First-principles data

r2SCAN+rVV10 shifted to the HSE06 gap predicts that CsKAgP (cesium potassium silver phosphide) (space group P21/m) has a refractive index at long wavelengths of 2.53, an electronic permittivity of 6.42, a refractive index at 589 nm of 3.19, a birefringence at long wavelengths of 0.363, a birefringence at 589 nm of 1.284 and an onset of direct absorption at 1 per μm of 1.98 eV.

r2SCAN+rVV10 gives Sr2PdPtBi4 intermetallic (space group Amm2) a field gradient Vzz (Pd) of 2.17 ×10²¹ V/m², a field gradient's asymmetry (Pd) of 0.87, a quadrupole coupling size (Pd) of 34.6 MHz and a highest NQR line (Pd) of 9.34 MHz.